An O atom (bonded to 1 In, 1 Ga and 1 Zn; 3.66 Å from the defect) (the higher in coupling of 2 such) at interstitial H (charge +1; as a hydroxyl; nearest metals Ga at 2.5 Å, Zn at 2.5 Å, Zn at 2.7 Å, Ga at 2.7 Å and Ga at 2.8 Å) in InGaZnO4 in the amorphous state was studied in HSE06 on r²SCAN geometries (remark: such values missed their lab check; a learned potential made the glass; includes a lasting rearrangement of the glass), where its C_Q(¹⁷O) equals 5.55 MHz.
A Ni interstitial defect in tetragonal zirconia in P42/nmc, no. 137 was studied in r²SCAN (remark: a lower state may be missing), where its number of unpaired electrons (q = +3) equals 1, its number of unpaired electrons (q = +2) equals 2, its number of unpaired electrons (q = +1) equals 1, its number of unpaired electrons (q = 0) equals 0.0, its local magnetic moment on the Ni atom in charge state +3, within its PAW sphere equals 0.78 μB and its local magnetic moment on the Ni atom in charge state +2, within its PAW sphere equals 1.50 μB.
Mg at the Σ11 (113)[1-10] symmetric tilt grain boundary of fcc Ir (one solute per 0.86 nm² of boundary area) was studied in PBEsol (remark: the same calculation in r2SCAN missed its lab check), where its minimum segregation energy over all sites, relative to a substitutional site in bulk Ir (negative if bound) equals -0.25 eV.
Within HSE06-D3(BJ)//r²SCAN+rVV10, the etch step (*O)3SiCl + H2O(g) → (*O)2SiCl(OH) + *OH (H2O breaking the Si-O back bond) on hydroxylated α-cristobalite SiO2(101) (4.9 OH/nm², single silanols) (simulation cell of 1.63 nm²) is found to have a calculated initial thin-slab band gap including surface states of 7.70 eV, a pre-reaction highest occupied energy level of the slab with respect to vacuum of -9.13 eV, an E_LUMO − E_vac of the slab before reaction of -1.43 eV, a calculated thin-slab bandgap (transition state, surface states included) of 6.98 eV and a calculated thin-slab energy gap with the products still on the surface, taking surface states into account of 7.43 eV.
Within ωB97X-D3(BJ), gaseous ZnHI (name: hydridoiodozinc) is found to have an ω_harm (mode 1 of 4, numbered by increasing wavenumber) of 274 cm⁻¹, an ω_harm (mode 2 of 4, numbered by increasing wavenumber) of 422 cm⁻¹, an ω_harm (mode 3 of 4, numbered by increasing wavenumber) of 423 cm⁻¹ and an ω_harm (mode 4 of 4, numbered by increasing wavenumber) of 1975 cm⁻¹.
F-doped amorphous In-Ga-O (one F_O, In:Ga = 1:5) (O site, pre-defect bonds to Ga of 1.84/1.90/1.98 Å, EF = EC, vs. ½F2 and ½O2) was studied in HSE06 (remark: a learned potential made the glass; not checked against measurements; one site in one model), where its E_f (q = +1) equals -0.17 eV.
the BI⁻ + I dissociation channel of electron attachment to an isolated BI2 molecule was studied in PBE0-D3(BJ)//ωB97X-D3(BJ) (remark: not checked against measurements), where its 0 K thermochemical threshold energy equals 1.74 eV.
Within B3LYP-D4/C-PCM with no outer waters, [Co(SO4)(H2O)5] in water (octahedral, quartet, ligand bound by 1 sulfuryl O; ligand, in any protonation state: sulfate) is found to have a highest normal-mode frequency (harmonic) of 3828 cm⁻¹.
Within r²SCAN with semicore states, a Zn atom (bonded to 4 O at 1.92 to 2.10 Å) in Ga-Zn-O in the amorphous phase (Ga:Zn at. ratio 1:5) (defect-free, melt-quenched sample 2) (remark: such values missed their lab check; a learned potential made the glass) is found to have a QCC C_Q for Zn-67 of 23.9 MHz.
HfO2 (polar orthorhombic, No. 29) doped with Sc and Ta on 6.25% and 6.25% of the cation sites respectively (zero stress, single Hf28Sc2Ta2O64 SQS cell, homogeneous polarization switching with polar and spacer layers interchanged) was studied in LDA (remark: not checked against measurements), where its polarization switching barrier equals 125.2 meV per formula unit, its energy difference between the reversed and initial states at fixed dopant positions equals 1.0 meV per formula unit and its Ps = ΔP/2 along the c axis equals 57.2 μC/cm2.
Within HSE06 on r²SCAN+rVV10 geometries, a free-standing (100) film of 4 cation layers cut from polar orthorhombic (Pca21) HfO2 (polar axis c, bare) (remark: not checked against measurements) is found to have a γ_surf (mean of both faces) of 1.48 J/m², an energy with respect to the bulk monoclinic (P21/c) phase of 655.9 meV per cation, a total energy of the corresponding bulk phase relative to the bulk m-phase (P21/c) of 72.4 meV per cation and an unsigned vacuum potential jump ΔV_vac between opposite faces of 0.00 eV.
the abstraction reaction TiI4 + CH3 → TiI3 + CH3I in the gas phase was studied in ωB97X-D3(BJ), where its entropy of reaction at 298 K and 1 bar equals 29.8 J/(mol K) and its ΔZPE_rxn equals 16.0 kJ/mol.
Within transition-state theory on r²SCAN+rVV10, the reaction Si-H + CH3OH → Si-OCH3 + H2 of one molecule with one Si-H bond in a-SiN:H with 20 at.% H (Si44N62H26 model) (single 1.47 Å bond chosen as typical, d(Si–H) = 1.47 Å and d(Si–N) = 1.70, 1.73, 1.78 Å at the attacked Si, leaving H coordinated to 1 Si) (remark: not checked against measurements; the glass is a bond-switching model; no tunnelling or back reaction) is found to have a base-10 logarithm of the ZPE-inclusive rate prefactor in s⁻¹ at 25 °C of 14.4, a base-10 logarithm of the unimolecular rate constant in s⁻¹ for reaction of the pre-reactive complex at 400 °C of 1.6, a reaction rate per bond at 400 °C in equilibrium with a gas reservoir at 1 bar (log10 of the value in s⁻¹) of -11.7, a base-10 logarithm of the ZPE-inclusive rate prefactor in s⁻¹ at 400 °C of 13.2, a base-10 logarithm of the unimolecular rate constant in s⁻¹ for reaction of the pre-reactive complex at 900 °C of 6.2 and a reaction rate per bond at 900 °C in equilibrium with a gas reservoir at 1 bar (log10 of the value in s⁻¹) of -5.3.
Ge on Ti's site in anatase TiO2 in I41/amd (in its lowest form at each charge) was studied in HSE06 (remark: the supercell may bias an open shell's anisotropy; not checked against measurements), where its lowest principal value of the defect elastic dipole, q = +1, Fermi energy at the valence-band maximum (expansion positive) equals -3.0 eV, its intermediate principal value of the elastic dipole tensor (positive = expansive) for charge state +1, Fermi level at the VBM equals -0.2 eV and its elastic dipole tensor, max. principal value (q = +1, EF at VBM, > 0 for expansion) equals 0.5 eV.
Within scalar-relativistic CCSD(T), an isolated pair of neutral Li and Cr atoms (lowest electronic state found, head-on collision, by centre-of-mass energy) (remark: not checked against measurements; less sure, as one determinant describes the pair poorly) is found to have a distance of closest approach r0 at E = 1 eV of 1.683 Å and a distance of closest approach r0 at E = 3 eV of 1.461 Å.
The reaction Ru(EtCp)2 → C14H17Ru* + H* (by C-H scission; Ru(EtCp)2 = bis(ethylcyclopentadienyl)ruthenium) at a full inhibitor layer of benzenethiol (bound by PhSH → C6H5* + S* + ½ H2; 1.9 per nm²) on bare Ru(0001) (1.57 nm² cell, gas at 10 Pa) was studied in transition-state theory on optB88-vdW//r²SCAN+rVV10 (remark: not checked against measurements; an unconfirmed saddle; the inhibitors move aside, over an unknown barrier; with estimated vibrations), where its activation energy for reaction out of the adsorbed state from the Arrhenius equation at 250 °C equals 2.54 eV, its log10 of the rate constant from the adsorbed state in s⁻¹ at 250 °C equals -11.7, its log10 of the rate constant of the reverse reaction in s⁻¹ at 250 °C equals -0.9 and its log10 of the reactive sticking probability at 250 °C equals -21.2.